Calculated properties

At the SevenNet-0 (machine-learned potential) level, Rb3NiO2 (P42/mnm) shows a V/N of 25.2 Å³/atom.